Simulation summary

Task: estimate the PBE0 result for Al on Hf's site next to Ca on Hf's site in monoclinic HfO2 in P21/c (remark: the host may rearrange around Al_Hf–Ca_Hf(-1); the host may rearrange around Ca_Hf(0)).
Answer: association energy (Al_Hf¹⁻ + Ca_Hf⁰ ⇌ (Al_Hf-Ca_Hf)¹⁻, positive means attraction) 1.34 eV